crystal	case	functional	remark	result
3L-MoS₂ in the AbA-BcB-AbA configuration	atomic planes listed from the bottom, A/B/C for anions and a/b/c for cations	optB86b-vdW	not checked against measurements	spacing between the facing atomic planes of layers 1 and 2 (from the bottom) 3.038 Å; spacing between the facing atomic planes of layers 2 and 3 (from the bottom) 3.038 Å
5-layer stack of BN in Ab Bc Ca Ab Bc stacking	atomic planes listed from the bottom, A/B/C for anions and a/b/c for cations	rev-vdW-DF2	not checked against measurements	spacing between the facing atomic planes of layers 1 and 2 (from the bottom) 3.272 Å; spacing between the facing atomic planes of layers 2 and 3 (from the bottom) 3.261 Å; spacing between the facing atomic planes of layers 3 and 4 (from the bottom) 3.261 Å; spacing between the facing atomic planes of layers 4 and 5 (from the bottom) 3.272 Å
5-layer stack of WSe2 in AbA CaC AcA CaC AcA stacking	atomic planes listed from the bottom, A/B/C for anions and a/b/c for cations	rev-vdW-DF2	not checked against measurements	spacing between the facing atomic planes of layers 1 and 2 (from the bottom) 3.187 Å; spacing between the facing atomic planes of layers 2 and 3 (from the bottom) 3.179 Å; spacing between the facing atomic planes of layers 3 and 4 (from the bottom) 3.179 Å; spacing between the facing atomic planes of layers 4 and 5 (from the bottom) 3.178 Å
4-layer WS₂ system with the bottom-to-top layer order AbA, CaC, AbA, BcB	atomic planes listed from the bottom, A/B/C for anions and a/b/c for cations	r2SCAN+rVV10	-	spacing between the facing atomic planes of layers 1 and 2 (from the bottom) 3.131 Å; spacing between the facing atomic planes of layers 2 and 3 (from the bottom) 3.123 Å; spacing between the facing atomic planes of layers 3 and 4 (from the bottom) 3.131 Å